First-principles data

With PBEsol + non-self-consistent spin-orbit coupling on rescaled r2SCAN geometries, we obtain for a free-standing (101) slab, 2.96 nm thick, of Pt2Si (I4/mmm) (27 atomic planes, Pt termination top and bottom, bulk-truncated d12(Pt–Si) = 0.82 Å, 300 K, I ∥ [010]) (remark: not checked against measurements) a ballistic-limit G/W of 14.6 G₀/nm, a ballistic conductance per unit area of 0.383 ×10¹⁵ S/m², a conductance per unit cross section relative to bulk in the ballistic limit of 0.797 and a conductivity relative to bulk at the same constant relaxation time of 0.622.